First-principles data

r²SCAN + spin-orbit coupling predicts that holes in YAgSn (P63mc) (remark: The undoped crystal's own electrons and holes change the coefficient by 10 μV/K or more up to 10²⁰ per cm³ at 300 K, up to 10²⁰ at 600 K and up to 10²¹ at 900 K, and the second set's often at heavier doping and lower temperature too. Those values, of which some even have their sign reversed, hang on the overlap, and on giving electrons and holes the same relaxation time. r2SCAN can close a real gap. HSE06 gives these bands no gap) has an absolute Seebeck coefficient S(T = 300 K) at doping level N = 1e+18 cm⁻³ of -15 uV/K, an absolute Seebeck coefficient S(T = 300 K) at doping level N = 1e+19 cm⁻³ of -15 uV/K, an absolute Seebeck coefficient S(T = 300 K) at doping level N = 1e+20 cm⁻³ of -15 uV/K and an absolute Seebeck coefficient S(T = 300 K) at doping level N = 1e+21 cm⁻³ of 13 uV/K.

r2SCAN gives orthorhombic LiY2Ti2O5S2 (Immm, no. 71) a percent expansion of the a axis for 1% volume expansion of 0.31, a percentage b-axis strain at 1% volumetric strain of 0.22 and a percentage change in lattice constant c for a volume change of 1% of 0.47.

r2SCAN gives rhombohedral Ba3Dy4O9 (R32, no. 155) (remark: has imaginary modes) a frequency of the most unstable phonon mode of -16 cm^-1 and a high-frequency edge of the phonon DOS of 672 cm^-1.

r²SCAN+U gives CuMoF6 (P-1) a cV(298 K) of 0.607 J/g·K.

HSE06 + spin-orbit coupling predicts that BaLaAuTe3 (Cmcm) has a thermoelectric power of the undoped crystal at 600 K of 152 uV/K and a thermoelectric power of the undoped crystal at 900 K of 54 uV/K.

r2SCAN gives orthorhombic yttrium oxytelluride (Fddd, no. 70) (for T = 300 K) a third-order force as a percentage of the second-order force for classical thermal displacements of 15, a 4ph percentage of the scattering rate of heat-carrying modes of 6 and a percent of lattice heat conduction due to interband phonon tunneling of 5.

r²SCAN+U and HSE06 gives rhombohedral SrCr2SnO6 (R3, no. 146) a C15 of 7.7 GPa.

r2SCAN gives filled skutterudite CeRu4P12 a computed band gap Eg of 0.4 eV. Measurements on it find a band gap of 0.09 eV (filled skutterudite, resistivity).